Computed values

Compound, Space group, Case, Functional, Remark, Result, experiment
RbMnSb, P4/nmm, -, GW (G₀W₀@HSE06), -, calculated band gap 1.6 eV, -
NiAs-type TiTe, P63/mmc, at 1.5 GPa, DFT (PBEsol), -, N(E) within ~0.2 eV of E_F 0.609 states/eV per atom; average v_F 2.153 10⁵ m/s, -
Mo2CaBaO8, I-4, -, SCAN, -, 50th-percentile optical transition energy 8.098 eV, -
Zr2Hf2N3, R3m, -, WC, doubtful: it includes the strain energy of another functional's geometry, formation energy -1.8 eV atom⁻¹, -
MnIrCoAl, P4/nmm, -, DFT (PBEsol), doubtful, magnetocrystalline anisotropy energy (positive for an easy axis) 0.276 meV/atom; magnetocrystalline anisotropy constant K (K > 0 for an easy axis) 3.535 MJ/m³, -
BaNi4InO7, F-43m, spins tetrahedral, DFT-LDA, -, net magnetic moment μ 0.0 Bohr magnetons per atom, -
BiPO4, Cmcm, -, hybrid DFT (HSE06), -, calculated band gap 3.5 eV, "BiPO4 (phase not stated): optical gap 4.2 eV (Tauc-type extrapolation, hydrothermal powder, UV-Vis diffuse reflectance)"
AuAlB4, P6/mmm, lattice fixed to that of MgAuB4, mBEEF, -, N(E) within ~0.2 eV of E_F 0.128 states/eV per atom, -